When PbZnS2 (R3m) is calculated with PET-OMat-S (machine-learned potential), the elastic constant C11 is 63.90 GPa, the elastic constant C12 is 29.57 GPa, the elastic constant C13 is 19.10 GPa, the elastic constant C33 is 47.05 GPa and the elastic constant C44 is -11.70 GPa.